{"formula": "Zr2Al2O7 with an amorphous structure", "case": "one H2 molecule, at one cell's lowest site, centred 2.08 Å from the nearest atom of the undisturbed glass, closest contact H to O 1.94 Å", "xc": "rev-vdW-DF2 on r2SCAN+rVV10 geometries", "remark": "not checked against measurements; a learned potential made the glass; for the intact gas, which may also react with the glass", "dissolution energy (referenced to the free gas, negative if favorable) [eV]": 0.46}